Computed values

With MACE-MPA-0 (machine-learned potential), we obtain for V₃Cr₄Si [Pmmm, orthorhombic] (remark: without LO-TO splitting) a highest phonon wavenumber at q = 0 (without LO–TO splitting) of 356 cm⁻¹.

With PET-OMAD-S (machine-learned potential), we obtain for In₂Al₄P₃As₃ [P3m1, trigonal] (remark: without LO-TO splitting) a highest phonon wavenumber at q = 0 (without LO–TO splitting) of 443 cm⁻¹.

Calculations on SrInVF6 [P312] with SevenNet-l3i5 (machine-learned potential) (remark: without LO-TO splitting) yield a highest phonon wavenumber at q = 0 (without LO–TO splitting) of 465 cm⁻¹.

With PET-OMat-S+D3(BJ) (machine-learned potential), we obtain for CS₁₄ [R-3m, rhombohedral] (remark: without LO-TO splitting) a highest phonon wavenumber at q = 0 (without LO–TO splitting) of 1520 cm⁻¹.

Calculations on Na₂K₂ZnBi₂ [R-3m, rhombohedral] with PET-OMat-S (machine-learned potential) (remark: without LO-TO splitting) yield a highest phonon wavenumber at q = 0 (without LO–TO splitting) of 246 cm⁻¹.

Calculations on WRh₂ [I4/mmm, tetragonal] with MACE-MPA-0 (machine-learned potential) (remark: without LO-TO splitting) yield a highest phonon wavenumber at q = 0 (without LO–TO splitting) of 211 cm⁻¹.

Calculations on TaHf₆ [I4/mmm, tetragonal] with DFT (PBEsol) (remark: without LO-TO splitting) yield a highest phonon wavenumber at q = 0 (without LO–TO splitting) of 151 cm⁻¹.

With PET-MAD-S 1.6+D3(BJ) (machine-learned potential), we obtain for FrCu3S2 [P-3m1] (remark: doubtful: it relaxed to a cell whose proportions differ from the given one's by over 8%; without LO-TO splitting) a highest phonon wavenumber at q = 0 (without LO–TO splitting) of 407 cm⁻¹.

Calculations on Mn₄TaNbO₉ [P3c1, trigonal] with PET-OMat-S (machine-learned potential) (remark: without LO-TO splitting) yield a highest phonon wavenumber at q = 0 (without LO–TO splitting) of 742 cm⁻¹.

Calculations on NpAl₃ [Pm-3m, cubic] (+1.5% uniaxial strain along [110]) with SevenNet-0 (machine-learned potential) (remark: not the ground state; without LO-TO splitting) yield a highest phonon wavenumber at q = 0 (without LO–TO splitting) of 218 cm⁻¹.

Calculations on AgScSeTe [R3m, rhombohedral] with DFT-LDA (remark: without LO-TO splitting) yield a highest phonon wavenumber at q = 0 (without LO–TO splitting) of 221 cm⁻¹.

With SevenNet-0 (machine-learned potential), we obtain for NpP [P-6m2, hexagonal] (remark: without LO-TO splitting) a highest phonon wavenumber at q = 0 (without LO–TO splitting) of 208 cm⁻¹.

Calculations on NbRu₅NiAl₅ [I-4m2, tetragonal] with DFT (PBEsol) (remark: without LO-TO splitting) yield a highest phonon wavenumber at q = 0 (without LO–TO splitting) of 372 cm⁻¹.

With DFT (PBEsol), we obtain for CuBS₂ [P2₁, monoclinic] (remark: without LO-TO splitting) a highest phonon wavenumber at q = 0 (without LO–TO splitting) of 875 cm⁻¹.

With PET-MAD-S 1.6 (machine-learned potential), we obtain for HfTi3C4 [Pmmm] (remark: without LO-TO splitting) a highest phonon wavenumber at q = 0 (without LO–TO splitting) of 679 cm⁻¹.

With PET-OMat-S (machine-learned potential), we obtain for Mo₂Co₃ [R-3m, rhombohedral] (remark: without LO-TO splitting) a highest phonon wavenumber at q = 0 (without LO–TO splitting) of 245 cm⁻¹.

With MACE-MPA-0 (machine-learned potential), we obtain for Hf3InO [Cmcm] (remark: without LO-TO splitting) a highest phonon wavenumber at q = 0 (without LO–TO splitting) of 320 cm⁻¹.

Calculations on an atomically thin sheet of GeSeTe (+1% biaxial strain in its plane) with SevenNet-0 (machine-learned potential) (remark: without LO-TO splitting) yield a highest phonon wavenumber at q = 0 (without LO–TO splitting) of 212 cm⁻¹.

With r2SCAN meta-GGA, we obtain for TaAu6Sb [P4/mmm] (remark: without LO-TO splitting) a highest phonon wavenumber at q = 0 (without LO–TO splitting) of 137 cm⁻¹.

Calculations on La₂Ru₄GeSb₃ [P-4m2, tetragonal] with SevenNet-0 (machine-learned potential) (remark: without LO-TO splitting) yield a highest phonon wavenumber at q = 0 (without LO–TO splitting) of 193 cm⁻¹.

With DFT (PBEsol), we obtain for CeRu2BP [Cmcm] (remark: without LO-TO splitting) a highest phonon wavenumber at q = 0 (without LO–TO splitting) of 828 cm⁻¹.

With HSE06 hybrid DFT, we obtain for Fe₂AgMg₃ [P4/mmm, tetragonal] (remark: doubtful; without LO-TO splitting) a highest phonon wavenumber at q = 0 (without LO–TO splitting) of 245 cm⁻¹.

With DFT (PBEsol), we obtain for A15 V₃Pb (remark: without LO-TO splitting) a highest phonon wavenumber at q = 0 (without LO–TO splitting) of 241 cm⁻¹.

With AM05, we obtain for In₂AlP₃ [Imm2, orthorhombic] (on the lattice of In2AlAs3) (remark: without LO-TO splitting) a highest phonon wavenumber at q = 0 (without LO–TO splitting) of 362 cm⁻¹.